Simulation summary

When monoclinic KScSiSe2S2 [P2_1] is calculated with HSE06, the energy of formation is -1.36 eV/atom.
We ran PBEsol+DMFT on tetragonal MnCu4ZnInGa [P4/mmm] and found that its largest lasting moment of a d shell in the paramagnet is 3.277 μB and its largest instantaneous moment of a d shell is 3.461 μB.